Simulation summary

Formula & Space group & Functional & Result \\
\hline
KTiIO6 & P312 & r²SCAN+SOC & valence spin splitting 1 meV; conduction spin splitting 0.00 meV \\
Mg2HF3 & Amm2 & r²SCAN+SOC & valence spin splitting 0.00 meV; conduction spin splitting 0.00 meV \\
Ba$_2$HgO$_2$Br$_2$ & C2/m & r²SCAN+SOC & valence spin splitting 0.00 meV; valence spin splitting coefficient α 0.00 eV Å; conduction spin splitting 0.00 meV; conduction spin splitting coefficient α 0.00 eV Å \\
FrSnAs & P63mc & r²SCAN+SOC & valence spin splitting 150 meV; conduction spin splitting 110 meV; conduction spin splitting coefficient α 1.2 eV Å \\
PbSe & P6$_3$mc & r²SCAN+SOC & valence spin splitting 270 meV; valence spin splitting coefficient α 1.4 eV Å; conduction spin splitting 7 meV; conduction spin splitting coefficient α 0.45 eV Å \\
MgZnSnO$_4$ & Imma & r²SCAN+SOC & valence spin splitting 0.00 meV; valence spin splitting coefficient α 0.00 eV Å; conduction spin splitting 0.00 meV; conduction spin splitting coefficient α 0.00 eV Å \\
CsRb2KBr4 & P2/m & r²SCAN+SOC & valence spin splitting 0.00 meV; valence spin splitting coefficient α 0.00 eV Å; conduction spin splitting 0.00 meV; conduction spin splitting coefficient α 0.00 eV Å \\
ThZrGe2O8 & I-4m2 & r²SCAN+SOC & valence spin splitting 0.00 meV; conduction spin splitting 0.00 meV \\
C$_{17}$H$_{20}$N$_2$ & P2$_1$ & r²SCAN+SOC & valence spin splitting 0.00 meV; conduction spin splitting 0.00 meV \\
Rb2LaBiSe4 & P2/m & r²SCAN+SOC & valence spin splitting 0.00 meV; valence spin splitting coefficient α 0.00 eV Å; conduction spin splitting 0.00 meV; conduction spin splitting coefficient α 0.00 eV Å \\
CaH$_4$C$_4$O$_6$ & C222$_1$ & r²SCAN+SOC & valence spin splitting 1 meV; conduction spin splitting 0.00 meV \\
BaTiGe3O9 & P-6c2 & r²SCAN+SOC & valence spin splitting 7 meV; conduction spin splitting 0.00 meV \\
C$_{13}$H$_{11}$Cl$_2$N & P$\bar{1}$ & r²SCAN+SOC & valence spin splitting 0.00 meV; valence spin splitting coefficient α 0.00 eV Å; conduction spin splitting 0.00 meV; conduction spin splitting coefficient α 0.00 eV Å \\
Ba$_2$SiO$_2$S$_2$ & P2$_1$/m & r²SCAN+SOC & valence spin splitting 0.00 meV; valence spin splitting coefficient α 0.00 eV Å; conduction spin splitting 0.00 meV; conduction spin splitting coefficient α 0.00 eV Å \\
H5K2RbZn & I4/mcm & r²SCAN+SOC & valence spin splitting 0.00 meV; valence spin splitting coefficient α 0.00 eV Å; conduction spin splitting 0.00 meV; conduction spin splitting coefficient α 0.00 eV Å \\
C$_6$H$_{14}$N$_8$NiO$_2$ & P2$_1$/c & r²SCAN+SOC & valence spin splitting 0.00 meV; valence spin splitting coefficient α 0.00 eV Å; conduction spin splitting 0.00 meV; conduction spin splitting coefficient α 0.00 eV Å \\
FrPdIO$_6$ & P312 & r²SCAN+SOC & valence spin splitting 100 meV; conduction spin splitting 9 meV \\
CsLi$_2$(OH)$_3$ & P2$_1$/m & r²SCAN+SOC & valence spin splitting 0.00 meV; valence spin splitting coefficient α 0.00 eV Å; conduction spin splitting 0.00 meV; conduction spin splitting coefficient α 0.00 eV Å \\
K$_2$LiBe$_2$F$_7$ & P$\bar{4}$2$_1$m & r²SCAN+SOC & valence spin splitting 0.00 meV; conduction spin splitting 0.00 meV \\
C14H7N4O12Rb & P-1 & r²SCAN+SOC & valence spin splitting 0.00 meV; valence spin splitting coefficient α 0.00 eV Å; conduction spin splitting 0.00 meV; conduction spin splitting coefficient α 0.00 eV Å \\
LiInThCl$_6$ & P$\bar{3}$1c & r²SCAN+SOC & valence spin splitting 0.00 meV; valence spin splitting coefficient α 0.00 eV Å; conduction spin splitting 0.00 meV; conduction spin splitting coefficient α 0.00 eV Å \\
SrCuH$_3$ & Cmc2$_1$ & r²SCAN+SOC & valence spin splitting 0.00 meV; conduction spin splitting 0.00 meV \\
C$_{14}$H$_{10}$N$_4$O$_6$S & P$\bar{1}$ & r²SCAN+SOC & valence spin splitting 0.00 meV; valence spin splitting coefficient α 0.00 eV Å; conduction spin splitting 0.00 meV; conduction spin splitting coefficient α 0.00 eV Å \\
Cs$_3$SnF$_7$ & P4/mbm & r²SCAN+SOC & valence spin splitting 0.00 meV; valence spin splitting coefficient α 0.00 eV Å; conduction spin splitting 0.00 meV; conduction spin splitting coefficient α 0.00 eV Å \\